{"formula": "diffusion of the interstitial H along the Σ5 (310)[001] symmetric tilt grain boundary in fluorite NiSi2", "xc": "PBEsol", "remark": "not checked against measurements", "Em along [001] [eV]": 0.70, "Em along [1-30] [eV]": 0.67, "minimum migration barrier over directions, relative to the bulk value [eV]": 0.26, "migration barrier in the easiest direction minus the bulk's, plus the segregation energy [eV]": -0.78}
{"formula": "wurtzite gallium mononitride", "sg": "P63mc, No. 186", "case": "defect pair of a substitutional Fe impurity at the Ga site and a substitutional O impurity at the N site, charge 0, spin 2, about Cs symmetry, nucleus: N with 3 Ga at 1.90 to 1.92 Å and 1 Fe at 2.07 Å, 2.07 Å from the atom with the most spin", "xc": "HSE06", "a_iso(¹⁴N) [MHz]": 3.11, "¹⁴N dipolar HFCC A_dip (A∥ = A_iso + 2A_dip) [MHz]": 0.59, "quadrupolar coupling constant CQ for nitrogen-14 [MHz]": -1.10, "EFG asymmetry parameter η": 0.23, "local spin population from Voronoi analysis [electrons]": 0.048, "s contribution to the site's PAW-sphere spin magnetisation [electrons]": 0.004}
{"formula": "gas-phase dissociative ionization e⁻ + Mo(EtCp)H2 → MoH2 + EtCp⁺ + 2 e⁻", "xc": "CCSD(T)//ωB97X-D3(BJ)", "remark": "not checked against measurements; a ground state's spin is unsure", "thermochemical threshold Eth(0 K) [eV]": 11.63}
{"formula": "bare In0.5Ga0.5As(110)", "case": "surface Ga atom (bonded to 3 As, and to F of the adsorbate; 0.4 Å below the adsorbate-free surface's top heavy atom) beside reacted XeF2 (split into Xe (with no bond to the surface), F (on Ga) and F (on As)), coverage 0.69 per nm²", "xc": "HSE06 ΔSCF on r2SCAN+rVV10 geometries", "remark": "its lab check passed, but had no case like this; the alloy is an ordered stand-in; other products may be lower", "Ga 2p3/2 binding energy shift relative to the substrate peak [eV]": -0.11}
{"formula": "In-Zn-O in the amorphous phase (In:Zn at. ratio 2:1)", "case": "O atom (bonded to 3 In and 1 Zn; 3.55 Å from the defect) at an O vacancy (charge +2; the missing O was bonded to 2 In and 1 Zn; nearest metals In at 2.4 Å, Zn at 2.6 Å, In at 2.8 Å, In at 3.0 Å and In at 3.1 Å)", "xc": "r2SCAN", "remark": "such values missed their lab check; a learned potential made the glass; the sign means little, as η is near 1", "¹⁷O quadrupolar coupling constant C_Q [MHz]": -3.36, "EFG asymmetry parameter η": 0.93}
{"formula": "hexagonal carborundum (SiC)", "sg": "P63mc, No. 186", "case": "substitutional Si on the C site at the Si core of the 90° Shockley partial on the basal plane, 4H polytype, Burgers vector 1/3⟨1-100⟩, line along ⟨11-20⟩, glide plane (0001), core structure: glide set, with the double-period reconstruction, one defect per 12.3 Å of line", "xc": "HSE06 on r2SCAN geometries", "remark": "not checked against measurements", "ground-state charge of the core-segregated defect with EF at the middle of the band gap [e]": 0.00, "stable q (bulk site, EF − EV = Eg/2) [e]": 0.00, "Fermi level above the bulk VBM at which the defect at the core changes between charge states +1 and 0 [eV]": 0.64, "(+1/0) transition level above the bulk valence band maximum for the defect in bulk material [eV]": 0.29}
{"formula": "alpha-aluminum(III) oxide", "case": "defect pair of a substitutional Y impurity at the Al site and the O self-interstitial, charge -1, spin 1/2, about C1 symmetry, nucleus: O with 3 Al at 1.79 to 1.90 Å and 1 Y at 2.11 Å, 3.86 Å from the atom with the most spin", "xc": "HSE06", "remark": "this charge is never the stable one", "l = 1 component of the spin population in the atom's PAW sphere [electrons]": 0.025}
{"formula": "InMe3 adsorbed on Ge(111), with one Cl on each top Ge atom", "case": "coverage 0.80 per nm², intact", "xc": "r2SCAN+rVV10", "shortest adsorbate-surface In(ads)···Cl(surf) contact (non-bonded) [angstrom]": 3.61}
{"formula": "reconstructed OH-terminated amorphous InGaZnO4 after addition of HCl at 5.2 per nm²", "case": "recoil ejection of H2O from the surface, kick to the intact H2O along the outward normal, no covalent anchoring, O sitting 1.08 Å lower than the highest atom, cell area 1.16 nm², 0 K", "xc": "r2SCAN", "remark": "not checked against measurements; a learned potential made the glass", "frozen-geometry removal energy E_rem of neutral H2O [eV]": 1.20}
{"formula": "zinc-blende indium monophosphide", "case": "defect pair of P on the In site and a missing In atom, charge 0, spin 1/2, about Cs symmetry, nucleus: P with 3 In at 2.51 to 2.53 Å, 3.92 Å from the atom with the most spin, mean of 2 alike", "xc": "r2SCAN on HSE06 geometries", "remark": "a lower, rearranged state exists", "local spin population from Voronoi analysis [electrons]": 0.029}
{"formula": "monoclinic BiSbTe3", "sg": "P2/m, No. 10", "case": "substitutional In impurity at the Bi site, chemically ordered alloy, elemental reservoirs (Δμi = 0 for all species)", "xc": "r2SCAN+rVV10 with HSE06 band edges", "remark": "an unsure finite-size correction; not checked against measurements", "defect formation energy E^f for a mid-gap Fermi level [eV]": -0.24, "favoured charge state with the Fermi energy at the middle of the band gap [e]": 0.00}
{"formula": "surface-fluorinated monoclinic HfO2(-111) (F coverage: 18.3 atoms/nm²)", "case": "reaction Hf(SCH3)2* + 2 F* → Hf vacancy + HfF2(SCH3)2(g) at a top Hf atom (originally bonded to 6 F; already out on the surface, 6.3 Å from its lattice site), 1.31 nm² cell of a rebuilt version of the surface", "xc": "HSE06-D3(BJ)//r2SCAN+rVV10", "remark": "not checked against measurements; includes a rearrangement of the surface; the surface has many rebuilt forms, and lower ones may exist; the surface is metastable, as it has a lower form", "E_des(etch product) [eV]": 3.66}
{"formula": "zircon-type hafnium(IV) silicate", "case": "substitutional Mn impurity at the Hf site, spin-polarized, total moment 5 μB at charge state +2 and 4 μB at charge state +1", "xc": "HISS", "remark": "the spin is unsure; such values missed their lab check", "reorganisation energy λ for q = +1, starting at the q = +2 equilibrium geometry [eV]": 1.95}
{"formula": "In-Ga-Zn oxide (amorphous, 2:1:1 metal atomic ratio)", "case": "O atom (bonded to 2 In, 1 Ga and 1 Zn; 2.71 Å from the defect) at an O vacancy holding one H (charge -1; as H on metal; the missing O was bonded to 1 In and 2 Ga; nearest metals Ga at 1.9 Å, Ga at 2.0 Å, In at 2.3 Å, In at 3.0 Å and Zn at 3.5 Å)", "xc": "r2SCAN", "remark": "such values missed their lab check; a learned potential made the glass; it may ionize in a larger cell; metals trap two of the electrons, and in HSE06 such forms are almost never as stable as charge +1", "¹⁷O quadrupolar coupling constant C_Q [MHz]": -2.11, "EFG asymmetry parameter η": 0.79}
{"formula": "β-trisilicon tetranitride", "sg": "P63/m, No. 176", "case": "substitutional P impurity at the N site, defect in charge state -2 on the 6h N site, P in off-site relaxation, free carriers not counted as phonon scatterers, directional average", "xc": "r2SCAN + T-matrix and Boltzmann transport", "remark": "this method missed its lab check on dopants that give free carriers; the defect's scattering is probably a little low; this method makes the pure crystal's conductivity far too high; a defect's relative effect may be much too large", "defect concentration for a 10% reduction in lattice thermal conductivity at 300 K [cm⁻³]": 3.6e+18, "defect concentration for a 50% reduction in lattice thermal conductivity at 300 K [cm⁻³]": 5.3e+19}
{"formula": "cubic gallium monoarsenide", "case": "substitutional Mo impurity at the Ga site, spin-polarized, total moment 1 μB at charge state 0 and 0 μB at charge state -1", "xc": "HSE06", "remark": "the spin is unsure", "mass-weighted structural difference ΔQ = (Σ mi ΔR_i²)^½ between charge states 0 and -1 [amu^½ Å]": 1.05, "largest atom displacement on changing charge state, 0/-1 [angstrom]": 0.04}
{"formula": "baddeleyite (zirconium(IV) oxide)", "case": "Co interstitial, at the global minimum of its migration energy profile", "xc": "PBEsol", "remark": "a rival form or path lies close; not checked against measurements", "charge-state +3 relaxation volume, Fermi level pinned to the valence band edge [Å3]": 4.8, "defect relaxation volume in charge state +3 at EF = E_CBM [Å3]": 7.7}
{"formula": "TiN/o-HfO2/TiN stack in short circuit ((001)-oriented Pca2_1 film, Ti-terminated (111) electrodes)", "case": "8 cation planes thick, rock-salt TiN strained to fit the film, abrupt single-domain model, polarization counted from cubic fluorite, with 1/2 O added and 1/2 H added for each outermost cation at its top interface", "xc": "TASK on r2SCAN+rVV10 geometries", "remark": "not checked against measurements", "ferroelectric modulation of the two-interface mean electron barrier (P↑ minus P↓) [eV]": -0.09}
{"formula": "In-Ga-Zn oxide (amorphous, 1:3:6 metal atomic ratio)", "case": "O atom (bonded to 1 In and 3 Zn; 2.70 Å from the defect) at an O vacancy holding one H (charge +1; as H on metal; the missing O was bonded to 3 In and 1 Zn; nearest metals In at 2.2 Å, In at 2.5 Å, Zn at 2.5 Å, In at 2.5 Å and In at 3.0 Å)", "xc": "HSE06 on r2SCAN geometries", "remark": "such values missed their lab check; a learned potential made the glass", "¹⁷O quadrupolar coupling constant C_Q [MHz]": -2.46}
{"formula": "an O vacancy with added F near the interface of amorphous ZrO2 on amorphous SiO2", "case": "1.2 Å into the amorphous ZrO2 from interface 1", "xc": "r2SCAN", "remark": "one site in one model; includes a wider rearrangement of the stack; its depth differs with its charge; not checked against measurements", "E_bind of F (isolated-atom reference, positive = stable against loss of the atom), same charge +1 with and without the atom [eV]": 7.39, "binding energy of F relative to a free F atom (positive if bound), Fermi level at the CBM of amorphous ZrO2 [eV]": 6.43}
{"formula": "low-cristobalite SiO2(101) (single-silanol coverage: 4.9 nm⁻²)", "case": "band of the free O-H stretch of hydrogen-bonded OH2 bonded to Y (one mode per cell) at the reacting site before the step Y-O-H* + HfCl4 → Y-O-HfCl3* + HCl (earlier: YCp3 binds at O-H and loses Cp as CpH, then H2O replaces the grafted group's Cp with OH, releasing CpH (twice)), cell covering 1.6 square nanometres", "xc": "PBEsol", "remark": "not checked against measurements; one OH had gained or lost an atom beforehand, which the equation doesn't show", "surface-normal component of the infrared intensity per cell [km/mol]": 45}
{"formula": "hexagonal titanium diboride (TiB2)", "sg": "P6/mmm, No. 191", "case": "N interstitial, nitrogen in its most stable position, adjacent to 2 B, with off-site displacement of host B", "xc": "r2SCAN", "closest N-B contact [angstrom]": 1.34, "distance from N to the nearest ideal B lattice site (vacant) [angstrom]": 0.87}
{"formula": "elementary step *HCOOH → *HCOO + *H on Rh(211) in the presence of 1.7 adsorbed MeCp per nm²", "case": "1.78 nm² of surface per periodic cell", "xc": "optB88-vdW//rev-vdW-DF2", "remark": "the same calculation in rev-vdW-DF2 missed its lab check on clean surfaces' barriers; the layer has a lower arrangement that the search missed; the clean surface's cell may differ in width", "transition-state energy relative to that on the clean surface, both referenced to the gas phase [eV]": -0.18}
{"formula": "missing O atom near the interface of amorphous SiO2 with amorphous InGaZnO4", "case": "d_int = 0.1 Å (in a-SiO2, from interface #2)", "xc": "HISS", "remark": "one site in one model; a nearby site is lower; a lower state of another sort isn't counted; the same calculation in HSE06 missed its lab check", "(+2/0) charge transition level above the VBM of amorphous InGaZnO4 [eV]": 2.63}
{"formula": "a shorted capacitor of polar (Pca21) Hf0.5Zr0.5O2 (111) between Ir(111) electrodes", "case": "6 cation planes thick, ordered alloy, fcc Ir strained to fit the film, abrupt single-domain model, polarization counted from cubic fluorite, with 1/2 H added for each outermost cation at its top interface, polarized away from the top interface", "xc": "TASK on r2SCAN+rVV10 geometries", "remark": "not checked against measurements", "change in electron barrier height at the top interface relative to the stoichiometric interface [eV]": 0.10}
{"formula": "argutite (germanium(IV) oxide)", "case": "Co interstitial", "xc": "DD-RSH-CAM", "remark": "a further charge may be stable; a lower state may be missing; this method missed its lab check", "maximum stable charge state, q_max [e]": 3, "lowest value of q among the stable charge states [e]": 0.00}
{"formula": "gas-phase dissociation GaMe2(iPr-amd) → GaMe2 + iPr-amd", "case": "iPr-amd: N,N'-diisopropylacetamidinato", "xc": "PBE0-D3(BJ)//ωB97X-D3(BJ)", "remark": "not checked against measurements", "BDE(0 K) [eV]": 4.17}
{"formula": "SrF2(111)", "case": "reaction Sr* + 2 F* + 2 pyridine(g) → Sr vacancy + SrF2(py)2(g) (py = pyridine) at a top Sr atom (originally bonded to 7 F), 1.29 nm² cell", "xc": "rev-vdW-DF2//r2SCAN+rVV10", "remark": "not checked against measurements", "net reaction energy per atom removed [eV]": 4.49}
{"formula": "Ga-Zn-O in the amorphous phase (Ga:Zn at. ratio 1:5)", "case": "Zn atom (bonded to 5 O; to 4 O without the defect; 2.73 Å from the defect) at interstitial H (charge -1; as a hydroxyl; nearest metals Zn at 2.4 Å, Zn at 2.6 Å, Zn at 2.7 Å, Zn at 2.7 Å and Zn at 2.7 Å)", "xc": "HSE06 on r2SCAN geometries", "remark": "such values missed their lab check; a learned potential made the glass; metals trap two of the electrons, and in HSE06 such forms are almost never as stable as charge +1; includes a lasting rearrangement of the glass", "⁶⁷Zn quadrupole coupling constant (C_Q) [MHz]": -11.5}
{"formula": "cubic yttrium sesquioxide", "sg": "Ia-3, No. 206", "case": "defect pair of a substitutional Ge impurity at the Y site and the O self-interstitial, charge +2, spin 1/2, on the Y site with 6 O at a mean 2.28 Å, about C1 symmetry, nucleus: Ge with 5 O at 1.80 to 1.97 Å, part of the defect, 3.09 Å from the atom with the most spin", "xc": "DD-PBE0 on HSE06 geometries", "remark": "the isotropic part lacks core polarization", "isotropic hyperfine coupling A_iso of the ⁷³Ge nucleus [MHz]": 1.10, "⁷³Ge dipolar hyperfine constant T (A∥ = a_iso + 2T) [MHz]": -0.06}
{"formula": "Sb-for-Ti substitution in amorphous TiB2", "case": "site average", "xc": "PBEsol on r2SCAN geometries", "remark": "not checked against measurements; a learned potential made the glass; some hops differ from the host atom's; only 2 sites gave a value; sites were chosen for an easy hop of the host's atom", "solute–vacancy binding energy for an adjacent Ti vacancy (positive = attraction) [eV]": 0.69, "excess activation energy of vacancy-mediated hopping over Ti's own (hop barrier difference less vacancy binding) [eV]": -1.00}
{"formula": "2H-aluminium nitride", "case": "defect pair of a substitutional C impurity at the N site and a substitutional O impurity at the N site, charge -1, spin 1/2, about Cs symmetry, nucleus: Al with 4 N at 1.86 to 1.91 Å, 3.11 Å from the atom with the most spin, mean of 2 alike", "xc": "HSE06", "remark": "this charge is never the stable one; the isotropic part lacks core polarization", "smallest-magnitude principal component of A(²⁷Al) [MHz]": 26.0, "intermediate-magnitude principal value of the ²⁷Al hyperfine tensor [MHz]": 26.2, "largest-magnitude principal value of the ²⁷Al hyperfine tensor [MHz]": 30.9}